{"formula": "TiRuRhIn", "sg": "F-43m, #216", "case": "(1 1 0) face, t_film = 8.8 Å", "xc": "HISS", "remark": "doubtful: it includes the strain energy of another functional's geometry", "surface energy [J/m^2]": 2.36}
{"formula": "LiPoO2Br", "sg": "P2_1/m, #11", "case": "(0 1 0) face, t_film = 8.2 Å", "xc": "mBEEF", "E_vac − E_VBM [eV]": 6.96}
{"formula": "zinc-blende BePo", "case": "(1 1 0) face, t_film = 10.3 Å", "xc": "TASK", "E_vac − E_VBM [eV]": 4.96}
{"formula": "Cs2GeBr6", "sg": "Fm-3m, #225", "xc": "LDA", "remark": "doubtful", "hole eff. mass (directional harmonic avg.) [m_0]": 1.458}